Simulation summary

LDA run on β-CdAu finished: DOS within ~0.2 eV of EF = 0.238 states/eV per atom, mean carrier speed at the Fermi energy = 15.28 10⁵ m/s
SevenNet-0 (machine-learned potential) run on ordered Sn₀.₁Si₀.₄Ge₀.₅ (Cm), uniaxial strain ε = -3% along [001] finished: atomic volume = 22.9 A^3/atom